Simulation summary

r²SCAN gives cristobalite-type BPO4 (I-4, tetragonal) (+1% strain along the [100] axis, no transverse cell relaxation) (remark: doubtful) an orientationally averaged effective hole mass (harmonic average) of 3.681 m₀.